DFT results

| Compound | Symmetry | Case | Theory | Remark | Result |
|---|---|---|---|---|---|
| Mo3Te2Se4 | - | two-dimensional structure | HSEsol | - | calculated band gap 1.92 eV |
| Si3C | P3m1 | neutral Si vacancy (site 1 of 9), 36-atom cell, C-rich | PBEsol | - | defect formation energy -0.79 eV |
| RuPdSi4 | R-3m | As substituting for Si (10-fold site), 25% As | PBE | - | density of states within about 0.4 eV of the Fermi level 0.365 states/eV per atom |
| hexagonal LiCaP(10-10) | P-62m | film 6.0 angstroms in thickness | PBEsol | - | electron affinity 2.34 eV |
| trigonal HfTe2 | P-3m1 | neutral O interstitial (O(i)), 27-atom host supercell, Hf-rich regime | PBE | doubtful: it includes the strain energy of another functional's geometry | defect formation energy -2.06 eV |
| Cu3NbSe2S2 | Cmm2 | - | PBE | - | hole mass (harmonic mean over directions) 0.688 m_e; highest zone-centre vibration of the computed cell 410.0 cm⁻¹; energy of mixing from Cu3NbS4 and Cu3NbSe4 in the P-43m structure -3.071 meV/atom |
| K2Pb7 | P-3m1 | - | PBE | - | density of states within about 0.4 eV of the Fermi level 0.529 states/eV per atom |
| CdI2-type HfS2 | - | two-dimensional structure, 3-layer stack | PBE+D3(BJ) | - | cleavage energy 0.41 J/m2 |
| rhombohedral PbCdI4 | R-3m | neutral vacant I site (Va(I)) (next to 3 Cd), 24-atom simulation cell, with respect to the elemental phases | r2SCAN | doubtful: it includes the strain energy of another functional's geometry | defect formation energy 3.03 eV |
| tetragonal RuCuAl4 | I422 | Ag replacing Ru (Ag(Ru)), 1 out of 4 | PBEsol | - | lattice constant a 6.023 Å; lattice constant c 5.031 Å; mean distance from the doped site to its 10 nearest neighbours 2.629 Å; change in volume per atom 1.014 % |
| rock-salt ZrN(001) | - | film 6.9 angstroms in thickness | vdW-DF | doubtful: it includes the strain energy of another functional's geometry | surface energy 1.45 J/m2 |
| Hf3ScN4 | Pm-3m | - | PBEsol | - | highest zone-centre vibration of the computed cell 515.4 cm⁻¹; energy of mixing from HfN and ScN in the Fm-3m structure -55.57 meV/atom |
| hexagonal ordered WS1.5Se0.5 | P-6m2 | - | PBE | - | calculated widest gap near the Fermi level 0.466 eV; calculated gap between filled and empty levels 0.466 eV |
| orthorhombic InGaAsSb | Pmm2 | neutral Sb on the In site (Sb(In)), 32-atom simulation cell, with respect to the elemental phases | PBEsol | - | defect formation energy 1.35 eV |
| tetragonal ordered W0.2Mo0.8(110) | I4/m | film 4.9 angstroms in thickness | RPBE | - | density of states within about 0.2 eV of the Fermi level 0.997 states/eV per atom |
| orthorhombic ordered Ge0.5Si0.5O2(010) | Pmn21 | film 8.7 angstroms in thickness | rigid-ion Morse (force field) | - | surface energy 2.14 J/m2 |